## Sn4SSe3 [C2/m]
GGA-PBEsol results
mean atomic volume: 25.7 Å³/atom